When As32Be8Cd7HgSi16 (#82) is calculated with r2SCANh, the calculated band gap with SOC is 1.80 eV, the mass density is 4.77 g/cm3 and the E_compound − E_competing phases is 44 meV/atom.
We ran HSE06 on Lu16O56TiZr15 (#8) and found that its calculated band gap with SOC is 5.82 eV.